Calculated properties

Ta₆Mo [C2/m, monoclinic] was studied in DFT-r2SCAN, where its mean Bader effective charge QB of Ta equals 0.11 e and its mean Bader effective charge QB of Mo equals -0.64 e.
NbNi₃P₂ [Pm, monoclinic] was studied in DFT-r2SCAN, where its plasma frequency equals 1.99 eV, its √⟨v_F²⟩ equals 2.34 ×10⁵ m/s, its resistivity–mean free path product (ρλ) equals 30.5 ×10⁻¹⁶ Ω m², its plasma frequency along the direction where it is lowest equals 1.75 eV, its Drude plasma energy (maximum over directions) equals 2.12 eV and its ρλ along the most favorable axis equals 26.9 ×10⁻¹⁶ Ω m².